Computed values

[HSEsol] ScInZnSe3 [P21/m], (010) surface, 5.8 Å film: theoretical E_g^dir = 1.965 eV